DFT results

compound & symmetry & system & theory & remark & result \\
\hline
MoCoP & Pnma & V$_\text{Co}^{0}$ defect, 24-atom cell, from the pure elements & r2SCAN+rVV10 & - & defect formation energy 1.25 eV \\
TiRh$_{5}$ & Cmmm & - & PET-OMAD-S (machine-learned potential) & without LO-TO splitting & top optical phonon 255 cm⁻¹ \\
VCrGe2O8 & Imm2 & - & TM & - & net moment 0.25 μB per atom \\
In$_{6}$TeSe$_{2}$S$_{12}$ & I4/m & - & B3LYP & - & theoretical band gap 2.76 eV \\
BaSr$_{4}$Ca & Amm2 & - & hybrid DFT (HSE06) & - & theoretical band gap 0.00 eV \\
Zr6C5 & C2/m & N substituting for C (site 1 of 3), 1 in 15 & DFT (LDA) & - & density of states within about 0.4 eV of the Fermi level 0.300 states/eV per atom \\
La$_{3}$Pt$_{2}$Pd$_{2}$Ge$_{4}$ & Immm & V$_\text{La}^{0}$ defect (14-fold site), 33-atom cell, from the pure elements & rev-vdW-DF2 & doubtful: it includes the strain energy of another functional's geometry & defect formation energy 4.27 eV \\
In$_{6}$Se$_{5}$S & P3m1 & Zn$_\text{In}$ defect (site 2 of 6), 1 in 18 & rVV10 & doubtful & net spin moment of the cell 0.245 μB; largest spin moment on one atom 0.021 μB \\